Simulation summary

Formula	Symmetry	System	Method	Vacuum work function [eV]
Pd₄Fe (1 1 0) surface	I4/m, #87	8.6 Å slab	PBEsol	4.77
Al₂Pd₄YCa (11-20) surface	P-6m2, #187	10.8 Å slab	PBEsol	3.88